Compound & Symmetry & Case & Method & Remark & ³³S principal hyperfine coupling constant of smallest magnitude [MHz] & ³³S A-tensor eigenvalue with the middle absolute value [MHz] & ³³S HFC tensor principal component (largest in magnitude) [MHz] \\
\hline
monoclinic HfO2 & P2_1/c & nearest-neighbor S_O–H_i pair, charge 0, spin 1/2, on the O site with 3 Hf at a mean 2.08 Å, about C1 symmetry, nucleus: S with 1 H at 1.84 Å and 3 Hf at 2.39 to 2.57 Å, part of the defect, 1.84 Å from the atom with the most spin & HSE06 & this charge is never the stable one; the isotropic part lacks core polarization & -12.6 & -13.6 & 86.3 \\